formula, space group, system, method, remark, result
AlTh₂, "I4/mcm, No. 140", -, DFT-r2SCAN, -, "near-Fermi-level density of states (DOS, window half-width ≈ 0.2 eV) 0.887 states/eV per atom"
orthorhombic nickel monogermanide, "Pnma, No. 62", "uniaxial [100] strain of +2.4%, laterally clamped", DFT-PBEsol, -, "near-Fermi-level density of states (DOS, window half-width ≈ 0.2 eV) 0.308 states/eV per atom; strain energy 5.424 meV atom⁻¹; applied uniaxial stress (σ > 0 for tension) 5.403 GPa"
CFeMn₂Zn, "P4/mmm, No. 123", uniaxially strained by +0.8% along [001], DFT-PBE, -, "near-Fermi-level density of states (DOS, window half-width ≈ 0.2 eV) 0.741 states/eV per atom; spin polarization near E_F -67.40 %; maximum site-projected spin moment 2.375 Bohr magnetons; strain energy 0.664 meV atom⁻¹; applied uniaxial stress (σ > 0 for tension) 2.213 GPa"
OTeV, "Cmmm, No. 65", -, DFT-PBEsol, -, "near-Fermi-level density of states (DOS, window half-width ≈ 0.2 eV) 0.695 states/eV per atom; spin polarization near E_F 72.45 %; maximum site-projected spin moment 1.723 Bohr magnetons"
OSb, "Pm3̄m, No. 221", -, DFT (LDA), doubtful, "near-Fermi-level density of states (DOS, window half-width ≈ 0.2 eV) 0.223 states/eV per atom"
yttrium nickel borocarbide, "I4/mmm, No. 139", "uniaxial [001] strain of -3%, laterally clamped", DFT-PBEsol, -, "near-Fermi-level density of states (DOS, window half-width ≈ 0.2 eV) 0.409 states/eV per atom; strain energy 8.637 meV atom⁻¹"
SnTe₄W, "P3m1, No. 156", -, DFT (LDA), -, "near-Fermi-level density of states (DOS, window half-width ≈ 0.2 eV) 0.583 states/eV per atom"
Ni₃PdSi₄, "Pm, No. 6", -, DFT-PBE, -, "near-Fermi-level density of states (DOS, window half-width ≈ 0.2 eV) 0.311 states/eV per atom"